Simulation summary

Q: What does RPBE ΔSCF on r²SCAN+rVV10 geometries give for a surface W atom (bonded to 10 W, and to O of the adsorbate; 0.1 Å above the adsorbate-free surface's top heavy atom) beside intact adsorbed SiMe3(OMe) on bare W(110) (coverage 0.88 per nm²) (remark: its lab check passed, but had no case like this)?
A: The tungsten 4f7/2 electron binding energy below the Fermi level after calibration against a single experimental peak is 31.39 eV and the XPS chemical shift of W 4f7/2 from the substrate component is 0.00 eV.